O vacancy near the interface of SiO2 with the polar basal-plane faces of 4H-SiC, model 3, 5.3 Å into a-SiO2 from interface 1, SiO2/4H-SiC(0001) (Si face), 2 Si neighbors; TASK (remark: one site in one model; not converged with the cell's size; the same calculation in HSE06 missed its lab check); U_eff (q = +1): -1.81 eV